* amorphous Al₂O₃ between (110)-oriented molybdenum electrodes, interface no. 1: HSE06 hybrid DFT (remark: one small model of the interface; this method failed its lab check on electron barriers) valence band offset between the electrode Fermi level and the oxide VBM 3.56 eV
* the aqueous cleavage of the Si-Ge bond of Si(GeH3)(OH)2-GeH3 (a cluster model of SiGe) by water, 3 further explicit waters, in pure water, associative path: PBE0-D3(BJ)/SMD//B3LYP-D4 (remark: this method missed its lab check; ωB97M-V's barriers for Ge and SiGe are far above those from measured etch rates) effective activation Gibbs energy at 25 °C (maximum rise above the lowest preceding minimum, reactants included) 73.5 kJ mol⁻¹, log10 k (Eyring, per bond, k in s⁻¹, 25 °C, pure water) -0.1
* gas-phase proton-transfer reaction RhCl₃ + HI → RhCl₂I + HCl: ωB97M-V//ωB97X-D3(BJ) (remark: this method missed its lab check on transition metals' reaction enthalpies; a ground state's spin is unsure) H(products) − H(reactants) at 298 K -49.1 kJ mol⁻¹, reaction Gibbs free energy (T = 100 °C, p = 1 bar) -53.0 kJ mol⁻¹, reaction Gibbs free energy (T = 200 °C, p = 1 bar) -53.9 kJ mol⁻¹, reaction Gibbs free energy (T = 300 °C, p = 1 bar) -54.9 kJ mol⁻¹, reaction Gibbs free energy (T = 400 °C, p = 1 bar) -55.9 kJ mol⁻¹
* P-O bond cleavage in PH(O)(OCH₂CH₃)-OCH₂CH₃ by OH⁻ in aqueous solution, extra explicit waters: 3, etchant: 1 M, mechanism: associative: ωB97M-V/SMD//B3LYP-D4 (remark: this method missed its lab check) effective activation Gibbs energy at 25 °C (maximum rise above the lowest preceding minimum, reactants included) 66.4 kJ mol⁻¹, base-10 logarithm of the per-bond Eyring rate in s⁻¹ at 25 °C and an etchant concentration of 1 mol L⁻¹ 1.2, log k2 (Eyring, per bond, k2 in M⁻¹ s⁻¹, 25 °C, infinite dilution) 1.2